First-principles data

* Cd2Al2S2Se3 in P-3m1, no. 164: HSEsol theoretical smallest direct gap 1.509 eV